Simulation summary

| Compound | Space group | Method | Result |
|---|---|---|---|
| KAlGeO4 | P63 | r2SCAN | electrons per atom (filled shells, Ge 4p) 1.0; band centre from the valence band top (filled shells, Ge 4p) -3.81 eV; electrons per atom (filled shells, O 2p) 5.2; band centre from the valence band top (filled shells, O 2p) -1.95 eV |
| Y3PtSi3 | Imm2 | r2SCAN | electrons per atom (filled shells, Y 4d) 2.1; band centre from the Fermi level (filled shells, Y 4d) -2.29 eV; electrons per atom (filled shells, Pt 5d) 9.0; band centre from the Fermi level (filled shells, Pt 5d) -4.03 eV; electrons per atom (filled shells, Si 3p) 3.0; band centre from the Fermi level (filled shells, Si 3p) -3.06 eV |
| BaAl2 | P6/mmm | r2SCAN | electrons per atom (filled shells, Ba 5p) 6.0; band centre from the Fermi level (filled shells, Ba 5p) -13.66 eV; electrons per atom (filled shells, Al 3p) 2.6; band centre from the Fermi level (filled shells, Al 3p) -1.66 eV |
| BiMgF5 | P21/c | r2SCAN | electrons per atom (filled shells, Bi 6s) 1.8; band centre from the valence band top (filled shells, Bi 6s) -6.65 eV; electrons per atom (filled shells, Bi 6p) 1.0; band centre from the valence band top (filled shells, Bi 6p) -3.31 eV; electrons per atom (filled shells, F 2p) 5.7; band centre from the valence band top (filled shells, F 2p) -2.13 eV |
| TlSb2Cl7 | P-1 | r2SCAN+rVV10 | electrons per atom (filled shells, Cl 3p) 5.4; band centre from the valence band top (filled shells, Cl 3p) -2.07 eV |
| BaMgSn | Pnma | r2SCAN | electrons per atom (filled shells, Ba 5p) 6.0; band centre from the valence band top (filled shells, Ba 5p) -14.15 eV; electrons per atom (filled shells, Sn 5s) 1.7; band centre from the valence band top (filled shells, Sn 5s) -7.13 eV; electrons per atom (filled shells, Sn 5p) 4.4; band centre from the valence band top (filled shells, Sn 5p) -1.70 eV |
| NaInSn2Br6 | P1 | r2SCAN+rVV10 | electrons per atom (filled shells, Br 4p) 5.4; band centre from the valence band top (filled shells, Br 4p) -2.11 eV |
| Sr3Au4In | Immm | r2SCAN | electrons per atom (filled shells, Au 5d) 9.8; band centre from the Fermi level (filled shells, Au 5d) -4.67 eV; electrons per atom (filled shells, In 5s) 1.6; band centre from the Fermi level (filled shells, In 5s) -5.41 eV; electrons per atom (filled shells, In 5p) 2.6; band centre from the Fermi level (filled shells, In 5p) -2.56 eV |
| Ba8BiSb3I4 | R-3m | r2SCAN+rVV10 | electrons per atom (filled shells, Ba 5p) 6.0; band centre from the valence band top (filled shells, Ba 5p) -13.33 eV; electrons per atom (filled shells, Bi 6s) 1.8; band centre from the valence band top (filled shells, Bi 6s) -8.89 eV; electrons per atom (filled shells, Bi 6p) 5.0; band centre from the valence band top (filled shells, Bi 6p) -0.38 eV |
| La5Pb3I | P63/mcm | r2SCAN | electrons per atom (filled shells, La 5d) 2.1; band centre from the Fermi level (filled shells, La 5d) -1.69 eV; electrons per atom (filled shells, La 4f) 0.1; band centre from the Fermi level (filled shells, La 4f) -1.16 eV; electrons per atom (filled shells, Pb 6s) 1.5; band centre from the Fermi level (filled shells, Pb 6s) -8.25 eV |
| Ca8Cu2Al | C2/m | r2SCAN | electrons per atom (filled shells, Cu 3d) 9.9; band centre from the Fermi level (filled shells, Cu 3d) -2.97 eV; electrons per atom (filled shells, Al 3p) 3.7; band centre from the Fermi level (filled shells, Al 3p) -1.11 eV |
| Eu7H12Br2 | P-6 | r2SCAN | electrons per atom (filled shells, Br 4p) 5.2; band centre from the valence band top (filled shells, Br 4p) -5.84 eV |
| La3AgGeSe7 | P63 | r2SCAN+rVV10 | electrons per atom (filled shells, Ag 4d) 9.8; band centre from the valence band top (filled shells, Ag 4d) -3.82 eV; electrons per atom (filled shells, La 5d) 1.8; electrons per atom (filled shells, La 4f) 0.2; band centre from the valence band top (filled shells, La 4f) -1.27 eV; electrons per atom (filled shells, Ge 4s) 1.3 |
| TlEu2Se3 | Immm | r2SCAN+rVV10 | electrons per atom (filled shells, Tl 6s) 1.8; band centre from the Fermi level (filled shells, Tl 6s) -4.52 eV; electrons per atom (filled shells, Tl 6p) 1.1; electrons per atom (filled shells, Eu 5d) 1.5; electrons per atom (filled shells, Eu 4f) 6.7; band centre from the Fermi level (filled shells, Eu 4f) -0.35 eV |
| CuGaW2O8 | C2/c | r2SCAN | electrons per atom (filled shells, Cu 3d) 9.6; band centre from the valence band top (filled shells, Cu 3d) -0.86 eV; electrons per atom (filled shells, Ga 4s) 0.5; band centre from the valence band top (filled shells, Ga 4s) -8.83 eV; electrons per atom (filled shells, Ga 4p) 0.7; band centre from the valence band top (filled shells, Ga 4p) -7.01 eV |
| V3Co20B6 | Fm-3m | r2SCAN | electrons per atom (filled shells, V 3d) 3.9; band centre from the Fermi level (filled shells, V 3d) -2.55 eV; electrons per atom (filled shells, Co 3d) 7.8; band centre from the Fermi level (filled shells, Co 3d) -2.59 eV; electrons per atom (filled shells, B 2p) 2.9; band centre from the Fermi level (filled shells, B 2p) -4.71 eV |
| Eu2F5 | C2/c | r2SCAN | electrons per atom (filled shells, Eu 5d) 0.8; band centre from the Fermi level (filled shells, Eu 5d) -6.15 eV; electrons per atom (filled shells, Eu 4f) 6.4; band centre from the Fermi level (filled shells, Eu 4f) -0.71 eV; electrons per atom (filled shells, F 2p) 5.5; band centre from the Fermi level (filled shells, F 2p) -5.53 eV |
| La3IrPd | C2/m | r2SCAN | electrons per atom (filled shells, Pd 4d) 9.2; band centre from the Fermi level (filled shells, Pd 4d) -3.63 eV |
| TlGaZrBr6 | P-31c | r2SCAN+rVV10 | electrons per atom (filled shells, Tl 6s) 2.0; band centre from the valence band top (filled shells, Tl 6s) -3.98 eV; electrons per atom (filled shells, Tl 6p) 0.8; electrons per atom (filled shells, Ga 4s) 1.9; band centre from the valence band top (filled shells, Ga 4s) -2.85 eV; electrons per atom (filled shells, Ga 4p) 1.0 |
| Dy2Co3Ga9 | Cmcm | r2SCAN | electrons per atom (filled shells, Ga 4p) 2.1; band centre from the Fermi level (filled shells, Ga 4p) -3.72 eV |
| Ba2PtAuIn4 | Amm2 | r2SCAN | electrons per atom (filled shells, In 5s) 1.4; band centre from the Fermi level (filled shells, In 5s) -5.35 eV; electrons per atom (filled shells, In 5p) 2.4; band centre from the Fermi level (filled shells, In 5p) -2.61 eV |
| Sc2TlP | R-3m | r2SCAN | electrons per atom (filled shells, Sc 3d) 1.8; band centre from the Fermi level (filled shells, Sc 3d) -2.20 eV; electrons per atom (filled shells, Tl 6s) 1.5; band centre from the Fermi level (filled shells, Tl 6s) -6.49 eV; electrons per atom (filled shells, Tl 6p) 2.3; band centre from the Fermi level (filled shells, Tl 6p) -1.68 eV |
| Mg3Rh2Ga | Fd-3m | r2SCAN | electrons per atom (filled shells, Rh 4d) 8.7; band centre from the Fermi level (filled shells, Rh 4d) -2.34 eV; electrons per atom (filled shells, Ga 4s) 1.3; band centre from the Fermi level (filled shells, Ga 4s) -7.09 eV; electrons per atom (filled shells, Ga 4p) 2.5; band centre from the Fermi level (filled shells, Ga 4p) -3.73 eV |
| Cu5AgAu2 | Pbam | r2SCAN | electrons per atom (filled shells, Cu 3d) 9.8; band centre from the Fermi level (filled shells, Cu 3d) -2.64 eV; electrons per atom (filled shells, Ag 4d) 9.8; band centre from the Fermi level (filled shells, Ag 4d) -5.18 eV; electrons per atom (filled shells, Au 5d) 9.7; band centre from the Fermi level (filled shells, Au 5d) -5.09 eV |